Ba8GeN2 (C2/m) was studied in r²SCAN+rVV10, where its total magnetic moment per atom equals 0.03 μB per atom.

CaLa2Ni6Pt3 (R-3m) was studied in DFT (r2SCAN), where its total magnetic moment per atom equals 0.15 μB per atom.

Within r²SCAN+U, Ba2Sr2Fe4O11 (Cmmm) is found to have a total magnetic moment per atom of 0.00 μB per atom.

Within r²SCAN+U, CuAs2O6 (C2/c) is found to have a total magnetic moment per atom of 0.00 μB per atom.

SrCaTiNbO6 (F-43m) was studied in r²SCAN+U, where its total magnetic moment per atom equals 0.03 μB per atom.

RbCr3Se3 (P63/m) was studied in DFT (r2SCAN), where its total magnetic moment per atom equals 0.00 μB per atom.

Within DFT (r2SCAN), Y2NiP (Amm2) is found to have a total magnetic moment per atom of 0.04 μB per atom.

Within DFT (r2SCAN), Y6Pd2Si (P-62m) is found to have a total magnetic moment per atom of 0.00 μB per atom.

Within DFT (r2SCAN), Ti5SnSb2 (I4/mcm) is found to have a total magnetic moment per atom of 0.07 μB per atom.

Within r²SCAN+U, Sr3Mn2RhO9 (P-3m1) is found to have a total magnetic moment per atom of 0.53 μB per atom.

CaCo3P2 (C2/m) was studied in DFT (r2SCAN), where its total magnetic moment per atom equals 0.04 μB per atom.

Ti2AuAl (P4/mmm) was studied in DFT (r2SCAN), where its total magnetic moment per atom equals 0.00 μB per atom.

Cs3CeTh2Se6 (C2/m) was studied in r²SCAN+rVV10, where its total magnetic moment per atom equals 0.14 μB per atom.

Within r²SCAN+U, Li2CeUF8 (I-4) is found to have a total magnetic moment per atom of 0.33 μB per atom.

Tl2Ce2MnSe6 (C2/m) was studied in r²SCAN+rVV10, where its total magnetic moment per atom equals 0.45 μB per atom.

CoNiCu (P4/nmm) was studied in DFT (r2SCAN), where its total magnetic moment per atom equals 0.80 μB per atom.